| compound | case | theory | remark | result |
|---|---|---|---|---|
| TS for gas-phase protolytic ligand exchange between TaCl₅ and (CH₃)₃CNH₂ forming Ta((CH₃)₃CNH)Cl₄ with release of HCl | reaction path with spin multiplicity 1 | ωB97X-D3(BJ) | - | Ta-Cl distance (breaking bond) 2.82 Å; Ta-Cl Mayer bond order (breaking bond) 0.39; H-N distance (breaking bond) 1.68 Å; H-N Mayer bond order (breaking bond) 0.14; Ta-N distance (forming bond) 2.04 Å; Ta-N Mayer bond order (forming bond) 0.99 |
| gaseous TaCl(NMe2) | name: chloro(dimethylamido)tantalum | ωB97X-D3(BJ) | a ground state's spin is unsure | Ta-Cl distance 2.285 Å; Ta-N distance 1.928 Å; Cl-Ta-N angle 141 degrees |
| pre-reaction complex of the gas-phase protolysis TaCl₅ + (CH₃)₃CNH₂ → Ta((CH₃)₃CNH)Cl₄ + HCl | in the singlet electronic state | ωB97X-D3(BJ) | - | Ta-Cl distance (bond that the reaction breaks) 2.33 Å; Ta-Cl Mayer bond order (bond that the reaction breaks) 1.11; H-N distance (bond that the reaction breaks) 1.02 Å; H-N Mayer bond order (bond that the reaction breaks) 0.95; Ta-N distance (bond that the reaction forms) 2.34 Å; Ta-N Mayer bond order (bond that the reaction forms) 0.43 |
| TaCl₅ + Zn(C₂H₅)₂ → Ta(C₂H₅)Cl₄ + Zn(C₂H₅)Cl (gas-phase ligand exchange) | - | ωB97X-D3(BJ) | - | Ta-Cl distance (reacting bond in the first reactant) 2.27 Å; Ta-Cl Mayer bond order (reacting bond in the first reactant) 1.22; Hirshfeld charge on the Ta in the first reactant 0.61 e; Zn-C distance (reacting bond in the second reactant) 1.96 Å; Zn-C Mayer bond order (reacting bond in the second reactant) 0.97; Hirshfeld charge on the Zn in the second reactant 0.48 e |